Computed values

Within LAK on r2SCAN geometries, a Zn atom (bonded to 5 O at 1.94 to 2.32 Å) in a-InGaZnO4 obtained at a quenching rate of 3 K ps⁻¹ (defect-free, quenched sample 5) (remark: such values missed their lab check; a learned potential made the glass) is found to have a C_Q (e²qQ/h) of ⁶⁷Zn of -15.2 MHz.

A Zn atom (neighbours O at 1.80, 1.87 and 2.01 Å; nearest metal In at 2.81 Å; 2.45 Å from the defect) at an O vacancy (charge +2; the missing O was bonded to 3 In and 1 Zn; nearest metals In at 2.1 Å, In at 2.2 Å, Zn at 2.4 Å, In at 2.8 Å and Zn at 3.5 Å) in amorphous In-Ga-Zn oxide (In:Ga:Zn = 1:1:2) was studied in HSE06 on r2SCAN geometries (remark: such values missed their lab check; a learned potential made the glass; includes a lasting rearrangement of the glass), where its C_Q (e²qQ/h) of ⁶⁷Zn equals 50.8 MHz and its EFG tensor asymmetry equals 0.82.

A Zn atom (bonded to 5 O; 1.84 Å from the defect) at an O vacancy (charge 0; the missing O was bonded to 1 In and 3 Zn; nearest metals In at 1.7 Å, Zn at 1.8 Å, Zn at 1.9 Å, Zn at 2.3 Å and Zn at 3.4 Å) in a-In-Zn-O (cation ratio In:Zn = 1:3) was studied in HSE06 on r2SCAN geometries (remark: such values missed their lab check; a learned potential made the glass), where its C_Q (e²qQ/h) of ⁶⁷Zn equals 10.2 MHz.

Within r²SCAN, a Zn atom (bonded to 4 O; to 5 O without the defect; 2.51 Å from the defect) at an O vacancy (charge +2; the missing O was bonded to 2 In, 1 Ga and 1 Zn; nearest metals In at 2.3 Å, In at 2.3 Å, Zn at 2.5 Å, Ga at 2.9 Å and In at 3.3 Å) in amorphous 5:1:3 indium-gallium-zinc oxide (remark: such values missed their lab check; a learned potential made the glass; the structure isn't a minimum in HSE06; includes a lasting rearrangement of the glass) is found to have a C_Q (e²qQ/h) of ⁶⁷Zn of 44.2 MHz and an EFG tensor asymmetry of 0.52.

Within LAK on r2SCAN geometries, a Zn atom (neighbours O at 1.92, 1.94 and 2.14 Å; H at 1.68 Å; nearest metal Zn at 3.05 Å; 1.68 Å from the defect) at an O vacancy holding one H (charge +1; as H on metal; the missing O was bonded to 2 Ga and 2 Zn; nearest metals Zn at 1.8 Å, Zn at 2.0 Å, Ga at 2.5 Å, Zn at 3.0 Å and Ga at 3.0 Å) in a-Ga-Zn-O (cation ratio Ga:Zn = 1:1) (remark: such values missed their lab check; a learned potential made the glass) is found to have a C_Q (e²qQ/h) of ⁶⁷Zn of 17.1 MHz and an EFG tensor asymmetry of 0.53.

Within HSE06 on r2SCAN geometries, a Zn atom (bonded to 4 O; to 5 O without the defect; 3.36 Å from the defect) at an O vacancy (charge 0; the missing O was bonded to 1 In and 2 Ga; nearest metals In at 1.6 Å, Ga at 1.7 Å, Ga at 2.9 Å, In at 3.1 Å and Zn at 3.4 Å) in amorphous In-Ga-Zn oxide (In:Ga:Zn = 1:2:1) (remark: such values missed their lab check; a learned potential made the glass; includes a lasting rearrangement of the glass; the sign means little, as η is near 1) is found to have a C_Q (e²qQ/h) of ⁶⁷Zn of 35.5 MHz.

A Zn atom (bonded to 4 O; 3.98 Å from the defect) at an O vacancy holding one H (charge +1; as H on metal; the missing O was bonded to 2 Ga and 1 Zn; nearest metals Ga at 1.7 Å, Zn at 1.8 Å, Ga at 3.0 Å, Zn at 3.5 Å and Zn at 3.5 Å) in amorphous Ga-Zn oxide (Ga:Zn = 1:5) was studied in r²SCAN (remark: such values missed their lab check; a learned potential made the glass; includes a lasting rearrangement of the glass), where its C_Q (e²qQ/h) of ⁶⁷Zn equals 25.2 MHz and its EFG tensor asymmetry equals 0.36.

Within LAK on r2SCAN geometries, a Zn atom (bonded to 4 O at 1.95 to 2.01 Å) in a-In-Zn-O (cation ratio In:Zn = 2:1) (defect-free, quenched sample 1) (remark: such values missed their lab check; a learned potential made the glass) is found to have a C_Q (e²qQ/h) of ⁶⁷Zn of 14.2 MHz.

A Zn atom (neighbours O at 1.94, 2.06 and 2.08 Å; H at 1.63 Å; nearest metal In at 3.13 Å; 1.63 Å from the defect) at interstitial H (charge -1; as H on metal; nearest metals Zn at 1.6 Å, In at 1.9 Å, In at 2.4 Å, In at 3.1 Å and In at 3.2 Å) in amorphous 4:2:3 indium-gallium-zinc oxide was studied in HSE06 on r2SCAN geometries (remark: such values missed their lab check; a learned potential made the glass; usually not the lowest form at this charge; includes a lasting rearrangement of the glass), where its C_Q (e²qQ/h) of ⁶⁷Zn equals -20.0 MHz and its EFG tensor asymmetry equals 0.46.

Within LAK on r2SCAN geometries, a Zn atom (bonded to 4 O; 3.33 Å from the defect) at interstitial H (charge +1; as a hydroxyl; nearest metals Ga at 2.5 Å, Zn at 2.5 Å, Zn at 2.5 Å, Zn at 2.6 Å and Zn at 2.9 Å) in amorphous 1:1:4 indium-gallium-zinc oxide (remark: such values missed their lab check; a learned potential made the glass) is found to have a C_Q (e²qQ/h) of ⁶⁷Zn of 31.9 MHz.

A Zn atom (bonded to 4 O; 3.46 Å from the defect) at an O vacancy holding one H (charge +1; as H on metal; the missing O was bonded to 1 In and 2 Zn; nearest metals Zn at 2.0 Å, Zn at 2.2 Å, In at 2.5 Å, Zn at 3.0 Å and In at 3.1 Å) in amorphous 2:1:3 indium-gallium-zinc oxide was studied in HSE06 on r2SCAN geometries (remark: such values missed their lab check; a learned potential made the glass), where its C_Q (e²qQ/h) of ⁶⁷Zn equals -27.8 MHz.

Within r²SCAN, a Zn atom (bonded to 4 O; 3.61 Å from the defect) at interstitial H (charge +1; as a hydroxyl; nearest metals Ga at 2.3 Å, Ga at 2.5 Å, Zn at 2.7 Å, Ga at 3.3 Å and In at 3.3 Å) in amorphous 2:1:2 indium-gallium-zinc oxide (remark: such values missed their lab check; a learned potential made the glass; includes a lasting rearrangement of the glass) is found to have a C_Q (e²qQ/h) of ⁶⁷Zn of 17.4 MHz and an EFG tensor asymmetry of 0.56.

Within HSE06 on r2SCAN geometries, a Zn atom (bonded to 4 O at 1.89 to 1.99 Å) in a-Ga-Zn-O (cation ratio Ga:Zn = 2:1) (defect-free, quenched sample 1) (remark: such values missed their lab check; a learned potential made the glass) is found to have a C_Q (e²qQ/h) of ⁶⁷Zn of 25.6 MHz.

Within LAK on r2SCAN geometries, a Zn atom (bonded to 3 O; to 4 O without the defect; 1.79 Å from the defect) at an O vacancy (charge 0; the missing O was bonded to 3 In and 1 Zn; nearest metals Zn at 1.8 Å, In at 1.9 Å, In at 2.1 Å, In at 2.2 Å and In at 3.6 Å) in amorphous 2:1:1 indium-gallium-zinc oxide (remark: such values missed their lab check; a learned potential made the glass; includes a lasting rearrangement of the glass) is found to have a C_Q (e²qQ/h) of ⁶⁷Zn of -18.5 MHz.

Within LAK on r2SCAN geometries, a Zn atom (bonded to 4 O; 3.66 Å from the defect) at an O vacancy holding two H (charge +2; as one H on metal and a hydroxyl; the missing O was bonded to 1 In, 1 Ga and 2 Zn; nearest metals Ga at 1.9 Å, Zn at 2.0 Å, Zn at 2.2 Å, In at 3.1 Å and Ga at 3.5 Å) in amorphous 1:3:6 indium-gallium-zinc oxide (remark: such values missed their lab check; a learned potential made the glass) is found to have a C_Q (e²qQ/h) of ⁶⁷Zn of 38.3 MHz.

Within HSE06 on r2SCAN geometries, a Zn atom (bonded to 4 O; 2.95 Å from the defect) at interstitial H (charge -1; as H on metal; nearest metals In at 1.9 Å, In at 2.0 Å, In at 2.2 Å, Zn at 2.9 Å and Ga at 3.2 Å) in amorphous 2:2:1 indium-gallium-zinc oxide (remark: such values missed their lab check; a learned potential made the glass; usually not the lowest form at this charge) is found to have a C_Q (e²qQ/h) of ⁶⁷Zn of -14.9 MHz.